compound  symmetry  functional  cell volume per atom [Å³ per atom]
Nb2SbO7F  Cmmm  DFT-PBEsol  12.0
CsRbPtBi2  Cmcm  PET-OMat-S (machine-learned potential)  41.4
HfNb2MoB4  C2/m  DFT-r2SCAN  12.3
Pd6HfGe4  P-6m2  PET-OMat-S (machine-learned potential)  16.3
Fe6CoGe  C2/m  MACE-MPA-0 (machine-learned potential)  11.9
SnGe4CSi2  P1  DFT-r2SCAN  19.9
Pd2GeSi  P4mm  PET-MAD-S 1.6 (machine-learned potential)  15.1
PdSiSe3  C2/m  rev-vdW-DF2  23.9
Ti4Ta2CoNi  P4/mmm  DFT-r2SCAN  15.3
Y3ScAg2  P4/mmm  DFT-PBEsol  24.5
La5AgPb3  P63/mcm  r2SCAN+SOC  32.4
NbAuAl  I4mm  DFT-r2SCAN  16.6
Sn2PbCdS4  P4/mmm  DFT-r2SCAN  24.0
Lu5SbTeO12  P1  r2SCAN+D3(BJ)  13.0
Zr3N  R-3c  r2SCAN+D3(BJ)-ATM  18.1
Co2Ga2Sn  P-3m1  r2SCAN+rVV10  14.6
Au4AgSn  C2/m  DFT-r2SCAN  18.4
Ga5N2As2Sb  R3m  DFT-PBEsol  18.8
Pt2MgGa2  Cm  DFT-r2SCAN  16.8
CsTl2NbTeSe3  Cm  DFT-PBEsol  33.7
SrMg2F6  P-31m  DFT-PBEsol  13.6
TiTaMoAl  P4mm  PET-MAD-S 1.6 (machine-learned potential)  16.4
K2MnI3Cl3  Fmm2  N12  33.1
NaLiTiTeO6  R3  DFT-HSE06  12.1